DFT results

With r²SCAN+rVV10, we obtain for a (001)-oriented monoclinic RhTaO₄ surface [#13] (5.1 Å slab) a calculated smallest direct gap of 0.980 eV. Calculations on a (100)-oriented orthorhombic HfSnGe₂O₈ surface [#65] (9.7 Å slab) with r²SCAN+rVV10 yield a calculated smallest direct gap of 1.370 eV. Calculations on the (001) surface of NaH [Fm-3m] (7.2 Å film) with HSE06@PBE yield a calculated smallest direct gap of 5.227 eV. Calculations on the (110) surface of InGa2Al2N5 [I4mm] (4.3 Å film) with HSE06 yield a calculated smallest direct gap of 2.164 eV.